First-principles data

r²SCAN+rVV10 predicts that AlGa3N4 (010) [Cm] [wurtzite (11-20)]/AlN (11-20) [P63mc] has an interfacial work of separation of 5.17 J/m², a shortest interatomic distance across the interface of 1.87 Å and an interface dipole of 0.341 eV. r²SCAN+rVV10 with HSE06 band edges predicts that the TiAl (101) [P4/mmm]/InSbS3 (001) [Pnma] contact (remark: this method failed a lab check: a barrier's change between two metals on one substrate) has a Schottky barrier Φ_n of 0.00672 eV and a Schottky barrier Φ_p of 2.15 eV. r²SCAN+rVV10 gives La2BiO2 (101) [I4/mmm]/RbLaO2 (10-14) [R-3m], lattice match 2 (remark: this method failed a lab check: work of separation) an interfacial work of separation of 0.782 J/m². r²SCAN+rVV10 with HSE06 band edges predicts that F-43m SiGe(110) on R-3m NaYS2(10-14) has a band offset VBM(film) − VBM(substrate) of 2.46 eV and a band offset CBM(film) − CBM(substrate) of 0.285 eV. r²SCAN+rVV10 gives TmNiSb (110) [F-43m]/CuGaS2 (110) [I-42d] an interfacial work of separation of 1.44 J/m², a shortest interatomic distance across the interface of 2.26 Å and an interface dipole of -1.26 eV. r²SCAN+rVV10 gives BiTaO4 (010) [Pnna]/AlN (11-20) [P63mc] an interfacial work of separation of 1.56 J/m², a shortest interatomic distance across the interface of 1.90 Å and an interface dipole of -2.24 eV. r²SCAN+rVV10 predicts that LuN (100) [Fm-3m]/SnO2 (110) [P42/mnm] has an interfacial work of separation of 1.31 J/m², a shortest interatomic distance across the interface of 2.21 Å and an interface dipole of -1.99 eV. r²SCAN+rVV10 with HSE06 band edges predicts that BeTe (110) [F-43m] on top of LaInO3 (110) [Pnma], lattice match 2 has a band offset VBM(film) − VBM(substrate) of 2.39 eV and a band offset CBM(film) − CBM(substrate) of 0.425 eV. r²SCAN+rVV10 predicts that PtS (001) [P42/mmc]/Ag2O (100) [Pn-3m] has an interfacial work of separation of 1.65 J/m², a shortest interatomic distance across the interface of 2.06 Å and an interface dipole of 0.210 eV. r²SCAN+rVV10 predicts that intermetallic LaY2Au3 (space group P21/m, No. 11) (partner: MgO(001), face: (0 0 1)) has a work of adhesion W_ad on MgO(001) (r2SCAN+rVV10) of 0.71 J/m², a wetting ratio W_ad/2γ with MgO(001) (r²SCAN+rVV10) of 0.32 and an interface energy γ_int on MgO(001) from r²SCAN+rVV10 of 1.66 J/m². r²SCAN+rVV10 predicts that I-42d CuInSe2(110) on Fm-3m Li2S(110) has an interfacial work of separation of 1.03 J/m², a shortest interatomic distance across the interface of 2.30 Å and an interface dipole of 1.14 eV. r²SCAN+rVV10 gives 2L-SnSe a work of adhesion of 0.501 J/m², a tangential stiffness of 36.8 GPa/nm and a spacing between the closest atomic planes of the two layers of 2.77 Å. r²SCAN+rVV10 with HSE06 band edges predicts that F-43m YNiSb(100) on P4/nmm LaSF(001) has a band offset VBM(film) − VBM(substrate) of 2.48 eV and a band offset CBM(film) − CBM(substrate) of 0.529 eV. r²SCAN+rVV10 predicts that the BN/W0.75Mo0.25S2 vdW heterojunction has a binding energy per unit area of 17.7 meV/Å², a separation between the two sheets of 3.40 Å and an interface dipole of -0.147 eV. r²SCAN+rVV10 predicts that WC (10-10) [P-6m2]/GaGeTe (0001) [R-3m] has a shortest interatomic distance across the interface of 3.21 Å and an interface dipole of 0.654 eV. r²SCAN+rVV10 with HSE06 band edges gives Pnma CaSc2O4(100) on C2/m Ga2O3(100) a band offset VBM(film) − VBM(substrate) of 0.905 eV and a band offset CBM(film) − CBM(substrate) of 1.93 eV.